LaIBr$_2$ (Cmc2$_1$)
functional: LDA
remark: doubtful: it includes the strain energy of another functional's geometry
LaI$_3$–LaBr$_3$ mixing energy (Cmcm endmembers as reference): 9.000 meV per atom